tetragonal polymorph of ZrO2 (P42/nmc), clamped to the polar phase's (001) plane at -3% biaxial strain, in its own lowest orientation
functional: r²SCAN
remark: not checked against measurements
mean optical permittivity: 5.07